Calculated properties

Calculations on Ba2SrTe3 in P-3m1 with optB88-vdW yield an average volume per atom of 41.2 Å^3/atom. Calculations on TiTaRe2Mo4 in R-3m with WC (remark: doubtful: it includes the strain energy of another functional's geometry) yield a ΔE_f of -0.19 eV atom⁻¹. Calculations on Mg2Ga in P4/nmm (on the lattice of Mg2Si) with DFT-r2SCAN yield a ρ_ph(300 K) in the ab plane of 9.215 uOhm cm, a c-axis electron-phonon resistivity at 300 K of 18.01 uOhm cm, a dimensionless electron–phonon coupling λ_el-ph of 0.401 and a mean free path l_e of conduction electrons at 300 K of 11.95 nm. With DFT-PBEsol, we obtain for CaGa2As2 in R-3m a bulk modulus B of 60 GPa. Calculations on Zn3Ga3Te2SeI3 in P31m with MS-PBEl yield a computed E_gap of 1.36 eV. Calculations on TaNb2Mo3 in Cmmm with DFT-HSE06 yield a density of states within about 0.2 eV of the Fermi energy of 0.572 states/eV per atom. Calculations on Ba2GaNbO6 in Fm-3m with mBJ (remark: doubtful) yield a CBM effective mass of 2.18 m_e. Calculations on TiAs2O6ClF in P3 with r2SCAN+rVV10 (remark: doubtful: it includes the strain energy of another functional's geometry) yield a mixing energy relative to TiAs2O6F2 and TiAs2O6Cl2 in the P-3 structure of 3.569 meV per atom.